Calculated properties

GGA-PBEsol predicts that a neutral Si interstitial in SiGe (R3m) (under +0.5% of biaxial strain in the (0001) plane ({111} on the underlying cubic axes), 32-atom cell, Si-rich) has a ΔE_f of 3.3 eV.